First-principles data

[r2SCAN+rVV10] non-crystalline ZrO2-GeO2-HfO2 (molar ratio 44:37:19) (remark: a learned potential made the glass): mean Z*_Ge = 3.66 e, mean Z*_Hf = 4.97 e, mean Z*_O = -2.26 e, mean Z*_Zr = 5.05 e
[r2SCAN+rVV10] non-crystalline SiO2-B2O3-ZnO-CaO (molar ratio 62.4:15.6:16.2:5.8) (remark: a learned potential made the glass): mean Z*_B = 2.18 e, mean Z*_Ca = 2.35 e, mean Z*_O = -1.60 e, mean Z*_Si = 3.17 e, mean Z*_Zn = 1.89 e
[r2SCAN+rVV10] amorphous In65Hf24Zr11 oxide (remark: a learned potential made the glass): mean Z*_Hf = 4.88 e, mean Z*_In = 3.33 e, mean Z*_O = -2.32 e, mean Z*_Zr = 5.02 e
[r2SCAN+rVV10] amorphous Zr54Si35Hf11 oxide (remark: a learned potential made the glass): mean Z*_Hf = 4.97 e, mean Z*_O = -2.24 e, mean Z*_Si = 3.56 e, mean Z*_Zr = 4.92 e